Computed values

compound; system; theory; effective coordination number (ECN) of Gd; average bond length lav of Gd [angstrom]; effective coordination number (ECN) of Zr; average bond length lav of Zr [angstrom]; effective coordination number (ECN) of Ge; average bond length lav of Ge [angstrom]
Gd,Ge-codoped polar orthorhombic (Pca2_1) ZrO₂ with Gd on 6.25% and Ge on 3.12% of the cation sites and compensating vacancies on 1.56% of the O sites; zero pressure, one Zr₂₉Gd₂GeO₆₃ SQS; r2SCAN+rVV10; 6.8; 2.299; 6.5; 2.141; 4.0; 1.805